Crystal; Space group; Theory; Result
Ga3Zn4AgBa2; P-4m2; r2SCAN; "interband ε2 (3 eV) 12; interband ε2 (5 eV) 4.9"
BiSr2KF8; I4/mmm; r2SCAN; theoretical least direct gap with spin-orbit coupling 5.03 eV
Cr2CoRbO8; P-1; r²SCAN+U; "mean Bader charge (Rb) 0.92 e; mean Bader charge (Co) 1.64 e; mean Bader charge (Cr) 2.20 e; mean Bader charge (O) -0.87 e"
ZnPd6V2; Fmmm; r2SCAN; net moment 0.0 μB/atom